Ru(0001) (clean surface), reaction Ru(tmm)(CO)3 → Ru(tmm)(CO)2* + CO* (Ru(tmm)(CO)3 = tricarbonyl(trimethylenemethane)ruthenium) at a full inhibitor layer of benzenethiol (bound by PhSH → C6H5* + S* + ½ H2; 1.9 per nm²), less one molecule per cell,, at a gas pressure of 10 Pa, in a 1.57 nm² simulation cell; transition-state theory on optB88-vdW//r2SCAN+rVV10 (remark: not checked against measurements; from a constrained structure, not a true saddle; with estimated vibrations); Arrhenius activation energy of the reaction from the adsorbed state (250 °C): 0.21 eV; log10 of the rate constant of the reaction from the adsorbed state in s⁻¹ (250 °C): 11.1; log10 of the reverse rate constant in s⁻¹ (250 °C): 8.8; log10 of the forward rate per site in s⁻¹, ignoring the reverse reaction (250 °C): 4.2
tungsten (110) surface with an ordered (2×1) oxygen adlayer in three-fold hollows at half-monolayer coverage, reaction aniline → NHPh* + H* (by N-H scission, on the surface's metal atoms), at a gas pressure of 10 Pa, in a 1.13 nm² simulation cell; transition-state theory on rev-vdW-DF2//r2SCAN+rVV10 (remark: this method missed its lab check on sticking probabilities; with estimated vibrations); Arrhenius activation energy of the reaction from the adsorbed state (250 °C): 0.92 eV; log10 of the rate constant of the reaction from the adsorbed state in s⁻¹ (250 °C): 4.0; log10 of the reverse rate constant in s⁻¹ (250 °C): -1.0; log10 of the reaction probability per collision (250 °C): -3.9
a-Al2O3 (7.2 OH/nm²), reaction MoCl5 → MoCl4* + Cl* at a full inhibitor layer of hexafluoroacetylacetone (enol) (bound by Hhfac + OH* → C5HO2F6* + H2O; 2.7 per nm²), at a gas pressure of 10 Pa, in a 1.11 nm² simulation cell; transition-state theory on HSE06-D3(BJ)//r2SCAN+rVV10 (remark: not checked against measurements; an unconfirmed saddle; one patch of a glass that a learned potential made; the slab has a lower form; with estimated vibrations); Arrhenius activation energy of the reaction from the adsorbed state (400 °C): 2.09 eV; log10 of the rate constant of the reaction from the adsorbed state in s⁻¹ (400 °C): -5.3; log10 of the forward rate per site in s⁻¹, ignoring the reverse reaction (400 °C): -15.4
SiO2(101) (α-cristobalite, 4.9 surface Cl/nm²), reaction Cl* + BuSH → SBu* + HCl (BuSH = butanethiol), at a gas pressure of 10 Pa, in a 1.63 nm² simulation cell; transition-state theory on ωB97M-V//r2SCAN+rVV10 (remark: r2SCAN+rVV10 missed its lab check on sticking probabilities); Arrhenius activation energy of the reaction from the adsorbed state (250 °C): 1.52 eV; log10 of the rate constant of the reaction from the adsorbed state in s⁻¹ (250 °C): -3.2; log10 of the reverse rate constant in s⁻¹ (250 °C): 0.6; log10 of the reaction probability per collision (250 °C): -16.5
amorphous Si3N4 with 4.3 NH2 and 4.3 NH per nm², reaction N-H* + benzaldehyde → N-(benzaldehyde·H)*, 1.16 nm² cell, gas at 10 Pa; transition-state theory on HSE06-D3(BJ)//r2SCAN+rVV10 (remark: r2SCAN+rVV10 missed its lab check on sticking probabilities; its edge-sharing tetrahedra may be unusually reactive; one patch of a glass that a learned potential made; the slab has a lower form); Arrhenius activation energy of the reaction from the adsorbed state (250 °C): 0.91 eV; log10 of the rate constant of the reaction from the adsorbed state in s⁻¹ (250 °C): 1.2; log10 of the reverse rate constant in s⁻¹ (250 °C): 0.4; log10 of the forward rate per site in s⁻¹, ignoring the reverse reaction (250 °C): -4.3
Mo(110) (clean surface), reaction Hf(NMe2)4 → C8H23HfN4* + H* (by C-H scission; Hf(NMe2)4 = tetrakis(dimethylamido)hafnium) at a full inhibitor layer of acetylacetone (enol) (bound by Hacac → C5H7O2* + ½ H2; 3.3 per nm²), at a gas pressure of 10 Pa, in a 1.54 nm² simulation cell; transition-state theory on rev-vdW-DF2//r2SCAN+rVV10 (remark: not checked against measurements; with estimated vibrations); Arrhenius activation energy of the reaction from the adsorbed state (250 °C): 2.15 eV; log10 of the rate constant of the reaction from the adsorbed state in s⁻¹ (250 °C): -11.6; log10 of the reaction probability per collision (250 °C): -25.7
a-HfO2 (6.7 OH/nm²), reaction PH3 → PH2* + H* (with the H going to the surface's O), at a gas pressure of 10 Pa, in a 1.19 nm² simulation cell; transition-state theory on r2SCAN+rVV10 (remark: this method missed its lab check on sticking probabilities; one patch of a glass that a learned potential made; other bonds change too); Arrhenius activation energy of the reaction from the adsorbed state (250 °C): 0.74 eV; log10 of the prefactor of the reaction from the adsorbed state in s⁻¹ (250 °C): 11.5; log10 of the rate constant of the reaction from the adsorbed state in s⁻¹ (250 °C): 4.4; log10 of the reverse rate constant in s⁻¹ (250 °C): 11.5; log10 of the forward rate per site in s⁻¹, ignoring the reverse reaction (250 °C): -1.4
bare Cu(111), reaction Hf(NMe2)4 → C8H23HfN4* + H* (by C-H scission; Hf(NMe2)4 = tetrakis(dimethylamido)hafnium) at a full inhibitor layer of butyl(dimethylamino)dimethylsilane (bound by SiMe2(nBu)(NMe2) → SiC8H20N* + ½ H2; 1.3 per nm²), less one molecule per cell,, 1.48 nm² cell, gas at 10 Pa; transition-state theory on rev-vdW-DF2//r2SCAN+rVV10 (remark: not checked against measurements; with estimated vibrations); Arrhenius activation energy of the reaction from the adsorbed state (250 °C): 0.83 eV; log10 of the rate constant of the reaction from the adsorbed state in s⁻¹ (250 °C): 5.1; log10 of the reaction probability per collision (250 °C): -7.9